DFT results

- TaWS<sub>2</sub>Se<sub>2</sub>, sheet: DFT-PBEsol mean nearest-neighbour distance 2.469 angstrom, thickness between the outermost atoms 3.493 angstrom, unit-cell parameter a 3.266 angstrom, unit cell dimension b 5.658 angstrom, avg. NN distance at the W site (6 neighbors) 2.463 angstrom
- TiPdSi<sub>2</sub> in No. 26, +1% biaxial strain in the (100) plane, other dimensions held: DFT-PBEsol mean nearest-neighbour distance 2.463 angstrom, minimum first-shell distance around Pd 2.454 angstrom, longest Pd–X distance (X = first-shell neighbor) 2.818 angstrom